Computed values

| Formula | Space group | expt. | Functional | Remark | Result |
|---|---|---|---|---|---|
| monoclinic CsScP2Se4S3 | No. 5 | - | r²SCAN+rVV10 | - | calculated smallest direct band-gap energy E_g,dir 1.83 eV |
| alpha-MnO2 | - | MnO2 (β, P42/mnm): band gap = 0.26 eV | r²SCAN+U | - | calculated smallest direct band-gap energy E_g,dir 1.99 eV |
| monoclinic LiVMoO4Cl | No. 11 | - | HSE06 | - | calculated smallest direct band-gap energy E_g,dir 1.98 eV |
| Rb2Sc2ZrTe6 | C2/m | - | HSE06 | - | calculated smallest direct band-gap energy E_g,dir 1.52 eV; calculated E_g^SOC 0.68 eV; calculated minimum direct band gap with spin-orbit coupling 1.17 eV |
| MoP2O7 | P21/c | - | r²SCAN+U | - | calculated smallest direct band-gap energy E_g,dir 1.73 eV |
| Ba5Pd2AlO11 | Pnma | - | HSE06 | - | calculated smallest direct band-gap energy E_g,dir 0.72 eV |
| monoclinic K2CeScS4 | No. 10 | - | HSE06 | - | calculated smallest direct band-gap energy E_g,dir 2.52 eV |
| cubic Cs6CdCl8 | No. 225 | - | HSE06 | - | calculated smallest direct band-gap energy E_g,dir 5.27 eV; calculated E_g^SOC 5.20 eV |
| Cr2TiO4 | I41/amd | - | r²SCAN+U | - | calculated smallest direct band-gap energy E_g,dir 1.78 eV |
| triclinic CsMn5S8 | No. 1 | - | HSE06 | - | calculated smallest direct band-gap energy E_g,dir 1.06 eV |
| orthorhombic CsSmZnTe3 | No. 63 | - | HSE06 | 4f levels left out | calculated smallest direct band-gap energy E_g,dir 2.07 eV; calculated E_g^SOC 1.80 eV; calculated minimum direct band gap with spin-orbit coupling 1.85 eV |
| triclinic C16H16N4O | No. 2 | - | HSE06 | - | calculated smallest direct band-gap energy E_g,dir 3.17 eV; calculated E_g^SOC 3.06 eV |
| orthorhombic Sn(PO4)F | No. 62 | - | HSE06 | - | calculated smallest direct band-gap energy E_g,dir 4.98 eV; calculated E_g^SOC 4.97 eV; calculated minimum direct band gap with spin-orbit coupling 4.98 eV |
| Rb2RhCl4F2 | C2/m | - | HSE06 | - | calculated smallest direct band-gap energy E_g,dir 1.84 eV |
| tetragonal SrPr2Al2O7 | No. 139 | - | HSE06 | 4f levels left out | calculated smallest direct band-gap energy E_g,dir 4.96 eV |
| monoclinic YAsO4 | No. 14 | - | HSE06 | - | calculated smallest direct band-gap energy E_g,dir 6.15 eV; calculated E_g^SOC 6.13 eV |
| monoclinic K2FeCl2F2 | No. 12 | - | HSE06 | - | calculated smallest direct band-gap energy E_g,dir 4.54 eV |
| monoclinic Sc2O2(SeO3) | No. 14 | - | HSE06 | - | calculated smallest direct band-gap energy E_g,dir 5.89 eV; calculated E_g^SOC 5.81 eV |
| monoclinic Tl2Ag3(PO4)3 | No. 15 | - | r²SCAN | - | calculated smallest direct band-gap energy E_g,dir 0.82 eV; calculated E_g^SOC 0.77 eV |
| orthorhombic Cs3NbTe2S2 | No. 42 | - | HSE06 | - | calculated smallest direct band-gap energy E_g,dir 2.43 eV; calculated E_g^SOC 2.30 eV; calculated minimum direct band gap with spin-orbit coupling 2.36 eV |
| hexagonal RbSr(CO3)F | No. 187 | - | HSE06 | - | calculated smallest direct band-gap energy E_g,dir 5.96 eV; calculated E_g^SOC 5.96 eV |
| tetragonal Rb2ClF6 | No. 139 | - | r²SCAN | - | calculated smallest direct band-gap energy E_g,dir 1.29 eV |
| ScVTe2O8 | P21/c | - | HSE06 | - | calculated smallest direct band-gap energy E_g,dir 3.99 eV; calculated E_g^SOC 3.99 eV; calculated minimum direct band gap with spin-orbit coupling 3.99 eV |
| monoclinic C15H11F3N2O2Pd | No. 9 | - | HSE06 | - | calculated smallest direct band-gap energy E_g,dir 3.66 eV; calculated E_g^SOC 3.23 eV |
| triclinic Mg2B2O5 | No. 2 | - | HSE06 | - | calculated smallest direct band-gap energy E_g,dir 7.27 eV; calculated E_g^SOC 7.17 eV |
| monoclinic Na2CdPuSe4 | No. 10 | - | HSE06 | - | calculated smallest direct band-gap energy E_g,dir 1.11 eV |
| BaPdF5 | P-1 | - | HSE06 | - | calculated smallest direct band-gap energy E_g,dir 2.44 eV; calculated E_g^SOC 2.32 eV |
| orthorhombic CaZnNp2O8 | No. 65 | - | HSE06 | - | calculated smallest direct band-gap energy E_g,dir 3.32 eV |
| triclinic C14H36Cd2Cl8N6 | No. 2 | - | HSE06 | - | calculated smallest direct band-gap energy E_g,dir 5.11 eV; calculated E_g^SOC 4.98 eV |
| cubic Sr2ZrSnO6 | No. 225 | - | HSE06 | - | calculated smallest direct band-gap energy E_g,dir 5.88 eV; calculated E_g^SOC 5.88 eV; calculated minimum direct band gap with spin-orbit coupling 5.88 eV |
| triclinic Li2SrMnCl8 | No. 2 | - | r²SCAN+U+rVV10 | - | calculated smallest direct band-gap energy E_g,dir 0.90 eV |
| RbNpH2Br8 | P-1 | - | r²SCAN+rVV10 | - | calculated smallest direct band-gap energy E_g,dir 0.91 eV; calculated E_g^SOC 0.89 eV |